Calculated properties

DFT (PBEsol) run on monoclinic Cd3In2GeO8 in Cm, no. 8 finished: lattice constant a = 18.10 Å, lattice constant b = 3.375 Å, lattice constant c = 6.222 Å
rev-vdW-DF2 run on PdTl2Cl6 in Fm-3m, (110) surface, 13.7 Å film finished: ionization energy = 7.3 eV
v2-sregTM run on scheelite-type calcium molybdate in I41/a, no. 88, Si_O, substitution level 1/16 (remark: doubtful: the moment doesn't fit the electron count, so bands are partly filled on this k-mesh) finished: net spin moment of the cell = 0.989 μB, largest spin moment on one atom = 0.684 μB
r2SCAN meta-GGA run on corundum-type indium(III) oxide (0001) surface in R-3c, no. 167, d_slab = 4.9 Å finished: surface energy = 1.4 J/m²
r2SCAN meta-GGA run on orthorhombic BaPdS2 (1 1 0) surface in Cmcm, no. 63, d_slab = 11.3 Å finished: surface energy = 0.4 J/m²
HSE06 hybrid DFT run on cubic NbCoSi in F-43m, no. 216 finished: bulk modulus = 217 GPa
r2SCAN meta-GGA run on monoclinic Pd2Te2SeS (1 0 0) surface in P21, no. 4, d_slab = 12.2 Å (remark: doubtful: it includes the strain energy of another functional's geometry) finished: surface energy = 0.4 J/m²
DFT-LDA run on Ge2SSe in Pmc21, sheet, 2 layers (remark: doubtful) finished: electron affinity = 3.8 eV
MEAM (force field) run on Pd5Cu4 in I4/mmm finished: volume = 13 Å³ per atom
DFT (PBEsol) run on orthorhombic CoPt2Ni (1 1 0) surface in Pmm2, no. 25, d_slab = 8.6 Å finished: magnetic moment = 0.8 μB per atom
PET-MAD-S 1.6 (machine-learned potential) run on cubic ordered Ba0.5Ca0.5Au in Fm-3m, no. 225, neutral Au_Ca, 32-atom cell, chemical potentials of the pure elements finished: formation energy = 0.6 eV
TM run on cubic MoMnIrSi (1 1 0) surface in F-43m, no. 216, d_slab = 4.2 Å (remark: doubtful) finished: density of states within about 0.2 eV of the Fermi level = 0.706 states/eV per atom, spin polarisation near the Fermi level = -4.87 %, largest spin moment on one atom = 3.499 μB
HISS run on orthorhombic Sc2AlN3 in Pmmn, no. 59, Ga_Sc (site 2 of 2), substitution level 1/16 finished: calculated widest gap near the Fermi level = 2.162 eV, calculated gap between filled and empty levels = 2.162 eV
HSE06 hybrid DFT run on hexagonal dinickel silicide (10-10) surface in P-62m, no. 189, d_slab = 11.1 Å finished: work function = 4.9 eV; vs observed: Ni2Si (Pnma): work function = 4.94 eV
r2SCAN meta-GGA run on Ta6W5Mo in Immm finished: volume = 17 Å³ per atom
DFT (PBEsol) run on rhombohedral MgHg2ZnS4 in R3m, no. 160, Ga_Zn, substitution level 1/4 finished: calculated widest gap near the Fermi level = 0.333 eV, calculated gap between filled and empty levels = 0.000 eV